Computed values

dried amorphous SiO2, with strained, exposed Si and 1.4 free OH per nm², Cl atom (in Cl5Ta; bonded to Ta; Cl-Ta 2.32 Å; one of 3 alike) of reacted TaCl5 (inserted into a surface Si-O bond), coverage 0.69 per nm² by PBEsol ΔSCF on r2SCAN+rVV10 geometries (remark: not checked against measurements; one small patch, and a learned potential made the glass; the surface is metastable, as it has a lower form; other products may be lower) => core-level Cl 2p3/2 binding-energy shift (relative to Cl bonded to Ta in gaseous TaCl5, a mean over 5 such atoms) -1.53 eV
hydroxylated monoclinic HfO₂(1̄11) surface (2.3 terminal OH/nm², 2.3 bridging OH/nm²), Cl atom (in Cl3HMoO; bonded to Mo, and to Hf of the surface; one of 2 alike) of the adsorbed product of the step O-MoCl4* + H2O → O-MoCl3(OH)* + HCl (earlier: MoCl5 binds at O-H and loses Cl as HCl), coverage 0.76 per nm² by r2SCAN ΔSCF on r2SCAN+rVV10 geometries (remark: not checked against measurements; the product may have lower forms) => core-level Cl 2p3/2 binding-energy shift (relative to Cl bonded to H in gaseous HCl) -3.34 eV, initial-state part of the Cl 2p3/2 shift (relative to Cl bonded to H in gaseous HCl) -0.47 eV, final-state (screening) part of the Cl 2p3/2 shift (relative to Cl bonded to H in gaseous HCl) -2.87 eV
clean (0001) face of Al₂O₃ in the alpha phase, Cl atom (bonded to Al of the surface; one of 2 alike) of reacted SiCl2 (split into Si (on O) and 2 × Cl (on Al)), coverage 0.73 per nm² by PBEsol ΔSCF on r2SCAN+rVV10 geometries (remark: not checked against measurements; other products may be lower) => core-level Cl 2p3/2 binding-energy shift (relative to Cl bonded to Si in gaseous SiCl2) -3.11 eV
Si(100)-(2×1), with one OH and one H on each dimer, and every OH on the same side of the row, Cl atom (bonded to Si of the surface) of reacted GeCl4 (split into Cl3Ge (on Si) and Cl (on Si)), coverage 0.85 per nm² by r2SCAN ΔSCF on r2SCAN+rVV10 geometries (remark: not checked against measurements; the surface is metastable, as it has a lower form; includes a rearrangement of the slab; other products may be lower) => core-level Cl 2p3/2 binding-energy shift (relative to Cl bonded to Ge in gaseous GeCl4) -2.82 eV, initial-state part of the Cl 2p3/2 shift (relative to Cl bonded to Ge in gaseous GeCl4) -1.06 eV, final-state (screening) part of the Cl 2p3/2 shift (relative to Cl bonded to Ge in gaseous GeCl4) -1.76 eV